Calculated properties

1. tungsten (Im-3m), ordered alloy with Hf substituting for 1 of 16 W atoms, neutral W15Hf supercell, space group Pm-3m, uniaxial tension along [100], transverse stresses relaxed: DFT-PBEsol (remark: not checked against measurements; earlier instabilities weren't tested; too small to tell from the k-mesh's error) relative change in theoretical tensile strength σth vs. the pure host -1.7 %
2. ruthenium (P6_3/mmc), ordered alloy with Ir substituting for 1 of 16 Ru atoms, Ru15Ir (P-6m2), uncharged cell, stretched in the [0001] direction with all other strains free to relax: RPBE (remark: not checked against measurements; earlier instabilities weren't tested; the pure host has one before its peak; too small to tell from the k-mesh's error) relative change in theoretical tensile strength σth vs. the pure host -1.8 %